Compound & Case & Method & Remark & A$_{iso}$(⁶⁹Ga) [MHz] & Dipolar hyperfine coupling T(⁶⁹Ga) (A∥ = A$_{iso}$ + 2T) [MHz] \\
\hline
wurtzite gallium mononitride & Ga-site Cd neighboring Ga-site Mg, charge 0, spin 1, about Cs symmetry, nucleus: Ga with 4 N at 1.92 to 1.94 Å, 1.92 Å from the atom with the most spin, mean of 2 alike & DFT-HSE06 & the isotropic part lacks core polarization & -50.1 & -0.59 \\